First-principles data

Compound; Symmetry; System; Theory; Remark; Result
Se₈Sn₃Te; R3̄m; sheet, 2 layers thick; TM; -; IP 5.58 eV
Al₃CoRhRu; P3m1; -; r2SCAN+rVV10; doubtful: it includes the strain energy of another functional's geometry; E_f -0.83 eV atom⁻¹
Ni₅Sn; R32; Ni-site Co (CoNi) (next to 9 Ni and 3 Sn), on 1 of 20 sublattice sites; TM; -; "spin polarization near the Fermi level -28.13 %; net spin magnetisation per cell 5.196 Bohr magnetons; max. atomic spin moment ms 1.425 Bohr magnetons"
TaNbN2; Imm2; -; HSE06; -; calculated energy gap 0.81 eV